Calculated properties

Calculations on the (12-32) surface of NdFeO3 (R-3c) with r²SCAN+U yield a surface energy of 1.35 J m⁻². Calculations on the (110) tetragonal aluminium sulphide surface (#122) with DFT-r2SCAN yield a surface energy of 0.21 J m⁻². With DFT-r2SCAN, we obtain for the (001) orthorhombic CuNiSc2 surface (#38) (no spin) a surface energy of 1.22 J m⁻². With DFT-r2SCAN, we obtain for the (110) surface of TeO3 (C2/c) a surface energy of 0.35 J m⁻². With r²SCAN+rVV10, we obtain for the (017) surface of La2Th3 (Immm) a surface energy of 1.10 J m⁻². With r²SCAN+rVV10, we obtain for the (001) surface of K5Ti6Te12 (C2/m) a surface energy of 0.35 J m⁻². Calculations on the (20-1) monoclinic Fe15CaAs32 surface (#12) with DFT-r2SCAN yield a surface energy of 0.96 J m⁻². Calculations on the (210) tetragonal C2S surface (#123) with DFT-r2SCAN (remark: may be polar) yield a surface energy of 1.37 J m⁻². With DFT-r2SCAN, we obtain for the (01-13) surface of Pt3AlO2 (P3m1) a surface energy of 1.57 J m⁻². With DFT-r2SCAN, we obtain for the (210) orthorhombic MnHfGe surface (#62) a surface energy of 1.68 J m⁻². Calculations on the (100) surface of Rb2AuBi (Cmcm) with r²SCAN+rVV10 yield a surface energy of 0.24 J m⁻². Calculations on the (010) orthorhombic CoRe2ScB3 surface (#63) with DFT-r2SCAN yield a surface energy of 2.71 J m⁻². With DFT-r2SCAN, we obtain for the (101) tetragonal Mn6V3Nb surface (#123) a surface energy of 2.11 J m⁻². With DFT-r2SCAN, we obtain for the (100) cubic GaGe14Sb surface (#216) a surface energy of 0.96 J m⁻². Calculations on the (110) cubic Co2MnTa surface (#225) with DFT-r2SCAN yield a surface energy of 2.81 J m⁻². With DFT-r2SCAN, we obtain for the (211) cubic NiSc surface (#221) (no spin) a surface energy of 1.61 J m⁻². With DFT-r2SCAN, we obtain for the (0001) rhombohedral IrAuO2 surface (#166) (remark: may be polar) a surface energy of 0.64 J m⁻². Calculations on the (331) full-Heusler TiFe2Ge surface (#225) (no spin) with DFT-r2SCAN yield a surface energy of 2.97 J m⁻². With DFT-r2SCAN, we obtain for the (100) cubic Al3Mn2 surface (#213) a surface energy of 1.53 J m⁻². Calculations on the (011) surface of Cs5CuGe2S8 (Immm) with DFT-r2SCAN yield a surface energy of 0.17 J m⁻². Calculations on the (100) rutile manganese(IV) oxide surface with r²SCAN+U yield a surface energy of 1.51 J m⁻². With DFT-r2SCAN, we obtain for the (110) surface of MgZnS2 (I-42d) a surface energy of 0.61 J m⁻². With r²SCAN+U, we obtain for the (110) A-site-ordered perovskite Fe4Cu3NdO12 surface (remark: may be polar) a surface energy of 1.36 J m⁻². With r²SCAN+U, we obtain for the (100) surface plane of yttrium iron garnet (Y3Fe5O12) (remark: may be polar) a surface energy of 1.77 J m⁻².